formula	system	method	remark	initial-state ΔBE(Zn 1s) vs. the Zn mean in the defect-free film [eV]	Zn 1s BE shift (initial state only, same atom, defective minus pristine) [eV]
amorphous indium-zinc oxide (1:5 In:Zn)	Zn atom (bonded to 4 O; to 5 O without the defect; 2.50 Å from the defect) at an O vacancy (charge 0; the missing O was bonded to 4 Zn; nearest metals Zn at 1.6 Å, Zn at 1.7 Å, Zn at 1.8 Å, Zn at 2.5 Å and In at 3.0 Å)	r2SCAN meta-GGA	not checked against measurements; a learned potential made the glass; it may ionize in a larger cell; with the core hole its sign may differ	0.37	0.36
amorphous gallium-zinc oxide (1:5 Ga:Zn)	Zn atom (bonded to 4 O; 2.96 Å from the defect) at interstitial H (charge -1; as H on metal; nearest metals Zn at 1.7 Å, Zn at 1.8 Å, Zn at 2.9 Å, Zn at 3.0 Å and Ga at 3.1 Å)	r2SCAN meta-GGA	not checked against measurements; a learned potential made the glass; usually not the lowest form at this charge; without the cell's charged background, about 0.2 eV higher per unit of positive charge; with the core hole its sign may differ	-0.01	-0.17